First-principles data

When Rb4Br2IClF4 (Amm2) is calculated with DFT-PBEsol, the bulk modulus is 19 GPa.